Compound & Symmetry & Theory & Result \\
\hline
6H-TlNiF$_{3}$ & - & r²SCAN+U & thallium phonon band centre 53 cm⁻¹; nickel phonon band centre 227 cm⁻¹; fluorine phonon band centre 254 cm⁻¹ \\
half-Heusler MnNiSb & - & DFT (r2SCAN) & manganese phonon band centre 171 cm⁻¹; nickel phonon band centre 196 cm⁻¹; antimony phonon band centre 141 cm⁻¹ \\
Zn$_{2}$MnTeO$_{6}$ & C2/c, no. 15 & r²SCAN+U & zinc phonon band centre 187 cm⁻¹; manganese phonon band centre 194 cm⁻¹; tellurium phonon band centre 256 cm⁻¹; oxygen phonon band centre 457 cm⁻¹ \\
olivine MgFeSiO$_{4}$ & - & r²SCAN+U & magnesium phonon band centre 327 cm⁻¹; iron phonon band centre 199 cm⁻¹; silicon phonon band centre 587 cm⁻¹; oxygen phonon band centre 492 cm⁻¹ \\
AgNi$_{2}$TeO$_{6}$ & P1, no. 1 & r²SCAN+U & silver phonon band centre 140 cm⁻¹; nickel phonon band centre 213 cm⁻¹; tellurium phonon band centre 242 cm⁻¹; oxygen phonon band centre 437 cm⁻¹ \\
Mg$_{2}$Se$_{3}$O$_{8}$ & C2/c, no. 15 & DFT (r2SCAN) & magnesium phonon band centre 304 cm⁻¹; selenium phonon band centre 248 cm⁻¹; oxygen phonon band centre 446 cm⁻¹ \\
KPrS$_{2}$ & R$\bar{3}$m, no. 166 & r²SCAN+rVV10 & potassium phonon band centre 125 cm⁻¹; praseodymium phonon band centre 112 cm⁻¹; sulfur phonon band centre 209 cm⁻¹ \\
L21 Co$_{2}$HfAl & - & DFT (r2SCAN) & cobalt phonon band centre 205 cm⁻¹; hafnium phonon band centre 143 cm⁻¹; aluminum phonon band centre 297 cm⁻¹ \\
CaPdIn & Pnma & DFT (r2SCAN) & calcium phonon band centre 154 cm⁻¹; palladium phonon band centre 100 cm⁻¹; indium phonon band centre 108 cm⁻¹ \\
CaCu$_{2}$S$_{2}$ & P$\bar{3}$m1, no. 164 & DFT (r2SCAN) & calcium phonon band centre 191 cm⁻¹; copper phonon band centre 96 cm⁻¹; sulfur phonon band centre 248 cm⁻¹ \\
NiZr$_{6}$Cl$_{15}$ & Im$\bar{3}$m, no. 229 & DFT (r2SCAN) & ⟨ω$_{ph}$⟩ 177 cm⁻¹; Debye temperature from the mean phonon frequency 339 K; widest gap in the phonon density of states 22 cm⁻¹; ZPE 32.8 meV per atom; c$_{V}$(298 K) 0.449 J/g·K \\
AgVO3 & R-3 & DFT (r2SCAN) & silver phonon band centre 92 cm⁻¹; vanadium phonon band centre 338 cm⁻¹; oxygen phonon band centre 424 cm⁻¹ \\